| compound | system | functional | remark | result |
|---|---|---|---|---|
| cubic MgO (100) slab model (rock salt, Fm-3m, 5 cation layers, no substrate) | bare surfaces | r²SCAN+rVV10 | not checked against measurements | ECoN in cation layer 1 from the surface (mean of both sides) 5.0; ECoN in cation layer 2 from the surface (mean of both sides) 6.0; ECoN in cation layer 3 from the surface (mean of both sides) 6.0 |
| RuCl⁻ formation by electron attachment to gas-phase RuFCl with loss of a neutral fluorine atom | - | r²SCAN-D4//ωB97X-D3(BJ) | not checked against measurements | 0 K thermochemical limit for the reaction 3.62 eV |
| SiClBrI⁺ + Br + 2e⁻ channel in electron ionization of gaseous SiClBr₂I | - | B2GP-PLYP-D3(BJ)//ωB97X-D3(BJ) | not checked against measurements | 0 K thermochemical limit for the reaction 11.18 eV |
| formation of SiH₃(OH) and SiF(OH)₂(OSiH₃) from HF and Si(OH)₂(OSiH₃)₂ in aqueous solution | 1 molar in pure water, molecules treated as undissociated, explicit solvent omitted | PBE0-D3(BJ)/SMD//B3LYP-D4 | checked against only a few measurements; the continuum hydrates HF too weakly | free-energy change ΔG from reactants to products at 25 °C -24.6 kJ/mol |
| Si–Cl bond-breaking reaction of SiCl(OH)₂-Cl with water in the aqueous phase | in neat water with 3 additional explicit waters, associative route | PBE0-D3(BJ)/SMD//B3LYP-D4 | this method missed its lab check; a structure keeps a stray imaginary mode | ΔG_TS2 (Si-Cl breaking + H transfer, T = 25 °C, relative to the free reactants) 19.7 kJ/mol |
| substitutional tungsten on the indium site with additional hydrogen in the vicinity of the amorphous Al₂O₃/bixbyite In₂O₃(001) interface | 3.7 Å past interface 1 into the bixbyite In₂O₃ | HISS | one site in one model; the passivant doesn't stay bonded at the defect; the same calculation in HSE06 missed its lab check | ε(+4/+3) above EV of bixbyite In₂O₃ 2.36 eV; ε(+3/+2) above EV of bixbyite In₂O₃ 3.24 eV |
| twofold-coordinated N with a dangling bond (bonded to two Si) near the Si₃N₄/Si(001) interface | 1.6 Å into the amorphous Si3N4 from interface 2, total charge 0, reaction: N-H → bare N + H in a nearby bond | HSE06 + transition-state theory with a kT/h prefactor | one path at one site in one model; not checked against measurements | log10(k_forward [s⁻¹]), ZPE included, at 125 °C -25.0; log10(k_forward [s⁻¹]), ZPE included, at 400 °C -9.3 |
| Si–Si bond cleavage by aqueous HF₂⁻ at the (100)-like Si(OH)₂-Si edge site of the H-terminated Si10 cage cluster | 3 extra explicit H2O, [etchant] = 1 M, associative pathway | ωB97M-V/SMD//B3LYP-D4 | this method missed its lab check | Gibbs free energy of association of the separated reactants into the reactant complex at 25 °C 6.8 kJ/mol; ΔG‡(TS1) vs. separated reactants (Si–F formation + H transfer, 25 °C) 50.7 kJ/mol; Gibbs free energy of the first intermediate (adduct) relative to the separated reactants at 25 °C 28.4 kJ/mol; ΔG(separated reactants → TS2) for Si–Si bond cleavage at 25 °C 33.1 kJ/mol; G(INT2) − G(separated reactants) at 25 °C (bond broken, new group on the center) 18.6 kJ/mol; ΔG(separated reactants → TS3) at 25 °C with 3 H transfers in TS3 30.4 kJ/mol |